Calculated properties

HfO2, O recoil, baddeleyite-type monoclinic cell, a < b < c, β = 99°, recoil atom bonded to 3 Hf, 192-atom supercell at 0 K, PKA direction [0.28 -0.91 -1], 45° off the direction to a bonded neighbour, impact parameter 0.3 Å to the O atom 2.5 Å ahead, single trajectory, PKA energy 39.1 eV by RPBE on r2SCAN geometries (remark: not checked against measurements) → energy stored in the relaxed damage 4.93 eV
Mn_5/β-Mo2N(001) (bare surface), before reaction with the surface by PBEsol (remark: the same calculation in r2SCAN+rVV10 missed its lab check; rests on an intact structure that is metastable against reacting with the surface) → energy of the heaped or upright form less the flat-lying form 0.47 eV
monoclinic ZrO2 (P21/c), Ga on Zr's site, charge +1, spin 1, about C1 symmetry, nucleus: Zr with 7 O at 2.06 to 2.27 Å, 3.72 Å from the atom with the most spin by DD-PBE0 on HSE06 geometries (remark: a lower, rearranged state exists; the isotropic part is numerically unsure by about 3 MHz; the isotropic part lacks core polarization) → isotropic ⁹¹Zr hyperfine coupling a 6.60 MHz
H/Si0.5Ge0.5(100)-p(2×2) (buckled dimers) at 9.8 H nm⁻², from the clean surface, reaction H(g) → H(surface), in-plane supercell area: 1.23 nm2 by r2SCAN+rVV10 (remark: this method missed its lab check on metals; a rebuilt layer, which a real surface needn't reach; one random arrangement of the alloy) → mean reaction energy (from zero up to this coverage) -2.93 eV
gas-phase dissociation YEt2(NH2) → YEt(NH2) + C2H5 by B2GP-PLYP-D3(BJ)//ωB97X-D3(BJ) (remark: not checked against measurements) → bond dissociation energy at 0 K 2.67 eV
a-InGaZnO (In:Ga:Zn = 1:4:1), O atom (bonded to 2 Ga and 1 Zn; 2.42 Å from the defect) at an O vacancy (charge +2; the missing O was bonded to 2 Ga and 1 Zn; nearest metals Ga at 2.1 Å, Ga at 2.4 Å, Ga at 2.8 Å, Ga at 3.0 Å and Zn at 3.2 Å) by r2SCAN (remark: such values missed their lab check; a learned potential made the glass) → quadrupole coupling C_Q of ¹⁷O 5.13 MHz, field-gradient asymmetry η 0.32
sapphire (Al2O3), Sc-for-Al substitution (Sc(Al)), defect charge -1, spin moment 1 μB, n_def = 1×10²⁰ cm⁻³, scattering by free carriers excluded, direction-averaged by HSE06 (partly with r2SCAN force constants) + T-matrix and Boltzmann transport (remark: the same calculation in r2SCAN missed its lab check on dopants that give free carriers; leaves out scattering by the defect's spin or reorientation) → lattice thermal conductivity at 300 K (with only the defect's mass change) 36.0 W/(m K)
CH2C(CH)O* → CH2C(C)O* + H* on Al/Cu-terminated η2-CuAl(001) (axes b < c < a) by r2SCAN+rVV10//rev-vdW-DF2 (remark: not checked against measurements) → reaction energy (each species adsorbed separately) 0.60 eV
Mo (Im-3m, #229), periodically ordered alloy containing 1 Sn_Mo per 16 Mo lattice sites, charge-neutral Mo15Sn cell with Pm-3m symmetry, uniaxial tensile loading along [100], all other stress components relaxed to zero by r2SCAN → strain energy (at 15% tensile strain) 237.0 meV/atom, strain energy (at 17.5% tensile strain) 289.1 meV/atom
zinc-blende InP (F-43m, #216), Cd-N pair (Cd(In)–N(P)), charge -1, atom: Cd with 1 N at 2.30 Å and 3 P at 2.59 Å, part of the defect by r2SCAN ΔSCF (remark: such values missed their lab check, which had only other elements; one k-point can split like atoms by about 0.3 eV) → core-level Cd 3d binding-energy shift (relative to Cd on In's site at charge -1) 0.08 eV, initial-state part of the Cd 3d shift (relative to Cd on In's site at charge -1) -0.06 eV, final-state (screening) part of the Cd 3d shift (relative to Cd on In's site at charge -1) 0.14 eV
regular Si-Si bond with added H and OH near the interface of SiO2 on Si(001) (model 3), 1.6 angstroms inside the silicon from interface 1 by TASK (remark: one site in one model; shallow levels aren't counted; a lower structure may be missing; its depth differs with its charge) → stable charge across the gap of Si 0.00 e
Cl interstitial in a stack of amorphous HfO2 between two TiN(001) electrodes, 2.3 Å from the outermost electrode layer at interface 1, areal density 8.6×10¹³ cm⁻² by HSE06 (remark: one site in one model; the defect moves or rebonds away from this site) → number of Bader electrons that the electrode gains from the defect -0.43, Bader charge of the Cl atom -0.71 e
perovskite SrZrO3 with 1 substitutional Zr_Sr and 1 V_Sr in 8 formula units, zero-stress geometry, most favorable configuration found, SG Pmm2 by r2SCAN+rVV10 (remark: not checked against measurements) → share of O in the valence band edge 0.97, share of Zr in the conduction band edge 0.81, share of Sr in the conduction band edge 0.12, share of O in the conduction band edge 0.07
reaction Ru(chd)(CO)3* → Ru(chd)(CO)2* + CO* on Al-terminated RuAl(100) precovered with 1.9 CH3CH(CH2)CH3 per nm², 1.61 nm² cell, chd: 1,3-cyclohexadiene by harmonic transition-state theory on RPBE//rev-vdW-DF2 (remark: DFT didn't follow the whole path; may be too fast, as any rise to the separated fragments isn't counted; the reactant is unbound in this method, so this means little) → log10 of the forward rate constant in s⁻¹ (200 °C) 4.7, log10 of the forward rate constant in s⁻¹ (300 °C) 6.1, log10 of the forward rate constant in s⁻¹ (400 °C) 7.0
Mg-doped Σ7 (111) twist grain boundary in fcc Cu, solute coverage 0.86 atoms/nm² by r2SCAN (remark: this method missed its lab check) → segregation energy from its most stable site in bulk Cu (negative if bound) (most stable site) -0.21 eV
beta-Si3N4, Al-Si pair (Al(Si)–Si(N)), charge +1, spin 1/2, on the N site with 3 Si at a mean 1.73 Å, about C1 symmetry, nucleus: Si with 3 N at 1.70 to 1.73 Å and 1 Si at 2.21 Å, 2.21 Å from the atom with the most spin by HSE06 (remark: this charge is never the stable one; the isotropic part lacks core polarization) → principal ²⁹Si hyperfine value (smallest in size) -28.4 MHz, principal ²⁹Si hyperfine value (middle in size) -28.7 MHz, principal ²⁹Si hyperfine value (largest in size) -42.0 MHz
wurtzite AlN (P6_3mc, #186), C-Zr pair (C(N)–Zr(Al)), charge 0, atom: C with 3 Al at 1.92 Å and 1 Zr at 2.04 Å, part of the defect by r2SCAN ΔSCF (remark: such values missed their lab check) → core-level C 1s binding-energy shift (relative to C on N's site at charge -1) 0.99 eV, initial-state part of the C 1s shift (relative to C on N's site at charge -1) 1.16 eV, final-state (screening) part of the C 1s shift (relative to C on N's site at charge -1) -0.17 eV
NO adsorbed on Rh(111) precovered with 1.9 (Cp) per nm², 1.57 nm² cell by r2SCAN+rVV10//rev-vdW-DF2 (remark: the same calculation in rev-vdW-DF2 missed its lab check on clean surfaces; the slab's lower magnetic state isn't used) → adsorption energy (negative if bound) -2.87 eV
a single Na adatom on monolayer MoS2 by r2SCAN+rVV10 (remark: may depend on the cell and k-mesh) → distance to the nearest S atom (at the easiest hop's saddle) 2.67 Å, height above the clean surface's outermost atom (at the easiest hop's saddle) 2.09 Å, Bader charge (at the easiest hop's saddle) 0.91 e, magnitude of its Hirshfeld spin moment (at the easiest hop's saddle) 0.00 μB
octafluorocyclobutane adsorbed on bare GaAs(110), coverage 0.74 × 10¹⁴ cm⁻², molecular state by r2SCAN+rVV10 → net Bader charge on the adsorbate -0.08 e, vacuum level shift on adsorption -0.12 eV
amorphous In-Zn oxide (In:Zn = 2:1), Zn atom (bonded to 4 O at 1.94 to 1.99 Å), defect-free, quenched sample 3 by r2SCAN with semicore states (remark: such values missed their lab check; a learned potential made the glass) → quadrupole coupling C_Q of ⁶⁷Zn -9.4 MHz
gaseous GaF3(py), name: trifluoro(pyridine)gallium by binary-encounter-Bethe (BEB) theory on Hartree-Fock orbitals with an ωB97M-V threshold (remark: this method missed its lab check) → peak total electron-impact ionization cross section 15.4 Å²
zinc-blende GaP (F-43m), Rh on Ga's site, net spin 2 μB at charge 0 and 3 μB at charge -1, in a metastable form at charge 0 by r2SCAN (remark: from an extrapolated curve; such barriers missed their lab check, and real ones can be far lower) → classical capture barrier from the configuration-coordinate curves (hole capture at charge -1) 0.78 eV
GeClI3 + HI → GeI4 + HCl (gas-phase protonolysis) by ωB97M-V//ωB97X-D3(BJ) → Eckart tunneling factor at the highest transition state (100 °C) 1.1, Eckart tunneling factor at the highest transition state (200 °C) 1.1, Eckart tunneling factor at the highest transition state (300 °C) 1.1, Eckart tunneling factor at the highest transition state (400 °C) 1